DFT (r2SCAN) gives NbPd2Cu (I4/mmm, tetragonal) a resistivity times mean free path along worst axis of 22.0 ×10⁻¹⁶ Ω m² and a spin polarisation of current of 13 %.
DFT (r2SCAN) predicts that IrGe2 (C2/m, monoclinic) has a resistivity times mean free path along worst axis of 35.6 ×10⁻¹⁶ Ω m².
r2SCAN+rVV10 gives NbPd2Se3 (P2_1/m, monoclinic) a resistivity times mean free path along worst axis of 89.3 ×10⁻¹⁶ Ω m².
DFT (r2SCAN) gives Ti2V2Al (I4/mmm, tetragonal) a resistivity times mean free path along worst axis of 37.6 ×10⁻¹⁶ Ω m².
DFT (r2SCAN) predicts that Mg9Ag11In4 (Cmmm, orthorhombic) has a resistivity times mean free path along worst axis of 20.2 ×10⁻¹⁶ Ω m².
DFT (r2SCAN) predicts that Nb7Ru6B8 (P6/m, hexagonal) has a resistivity times mean free path along worst axis of 43.0 ×10⁻¹⁶ Ω m².
DFT (r2SCAN) predicts that ScZrZn (Cmcm, orthorhombic) has a resistivity times mean free path along worst axis of 34.3 ×10⁻¹⁶ Ω m².
DFT (r2SCAN) predicts that PaHg (P-6m2) has a resistivity times mean free path along worst axis of 11.8 ×10⁻¹⁶ Ω m².